| Compound | Space group | System | Functional | Remark | Result | expt. |
|---|---|---|---|---|---|---|
| Zn$_6$Se$_5$O | Pm | - | r2SCAN meta-GGA | without LO-TO splitting | highest Γ-point phonon frequency 449 cm^-1 | - |
| Rb$_4$Li$_2$BiSb | Amm2 | +3% uniaxial strain along [001], other dimensions held | GW (G0W0@r2SCAN) | - | calculated bandgap 1.26 eV | - |
| TlKF$_2$ | R$\bar{3}$m | - | SCAN+rVV10 | - | mean atomic volume 19.5 Å^3/atom | - |
| LiHSe | Cc | +1.6% uniaxial strain along [001], other dimensions held | r2SCAN meta-GGA | - | strain energy per atom 0.466 meV atom⁻¹; uniaxial stress σ (positive in tension) 0.510 GPa | - |
| Ti$_2$WNi | Fm$\bar{3}$m | - | HSEsol+SOC | - | density of states N(E) averaged over approximately E$_F$ ± 0.2 eV 0.306 states/eV per atom; ⟨v$_F$⟩ 3.553 10⁵ m/s; VRH shear modulus G 91.86 GPa; E$_{Hill}$ 238.8 GPa; C11 340.4 GPa; C12 128.2 GPa | - |
| Sc$_2$O$_3$ | Pbcn | - | r2SCAN meta-GGA | - | static dielectric constant ε$_0$ 23.4 | Sc2O3 (bixbyite, Ia-3): static permittivity = 14 |
| H$_3$OCl | R3m | - | SevenNet-0+D3(BJ) (machine-learned potential) | - | lowest zone-centre optic mode frequency (negative when imaginary) 179.6 cm^-1 | - |
| Ti2TaMoNb2C6 | C2 | - | MN15-L | - | density of states N(E) averaged over approximately E$_F$ ± 0.4 eV 0.308 states/eV per atom | - |
| Sn$_2$HfSiO$_6$ | R3 | -3% biaxial strain in the (0001) plane | r2SCAN+rVV10 | - | lowest zone-centre optic mode frequency (negative when imaginary) 119.2 cm^-1 | - |
| CaY$_2$O$_4$ | Fd$\bar{3}$m | - | r2SCAN+D3(BJ) | - | lowest zone-centre optic mode frequency (negative when imaginary) 93.11 cm^-1; mean high-frequency relative permittivity 3.479; direction-averaged n(0) 1.865; birefringence (n$_e$ − n$_o$) 0.000 | - |
| PbGe$_2$Si$_5$ | R3m | - | r2SCAN meta-GGA | - | mean atomic volume 22.9 Å^3/atom | - |
| LaYMo2N6 | Pm | - | DFT (PBEsol) | doubtful | static dielectric constant ε$_0$ 25.5 | - |
| InCu$_4$Sn | F$\bar{4}$3m | on the lattice of AgCu4Sn | r2SCAN meta-GGA | - | electron-phonon mass enhancement parameter λ 0.244; electron mean free path λ (300 K) 19.04 nm | - |
| BaV$_2$F$_6$ | P$\bar{3}$1m | - | DFT (PBEsol) | not the ground state | lowest zone-centre optic mode frequency (negative when imaginary) 74.05 cm^-1 | - |
| MgCaGe$_2$P$_4$ | I$\bar{4}$ | - | AM05 | - | calculated bandgap 0.89 eV | - |
| BiInSb$_2$Te$_6$ | R3m | - | DFT-LDA | - | mean atomic volume 30.9 Å^3/atom | - |